Computed values

PdTa2Te6 in C2/m
functional: rVV10
energy of formation: -0.3 eV/atom

orthorhombic LuNiAl$_{2}$ in Cmcm, orthorhombic
functional: MACE-MPA-0 (machine-learned potential)
energy of formation: -0.7 eV/atom

hexagonal ordered Hf$_{0.5}$Zr$_{0.5}$N in P6$_{3}$/mmc, hexagonal
functional: DFT-HSE06
remark: doubtful: it includes the strain energy of another functional's geometry
energy of formation: -1.9 eV/atom

PtGe2 in P21/c
functional: DFT-r2SCAN
energy of formation: -0.3 eV/atom